DFT results

* KRb2TeH (P4/mmm), +3% uniaxial strain along [100], other dimensions held: r²SCAN+D3(BJ)-ATM (remark: without LO-TO splitting) top optical phonon 730 cm⁻¹
* YAlSn (P-6m2): SCAN energy of formation -0.52 eV per atom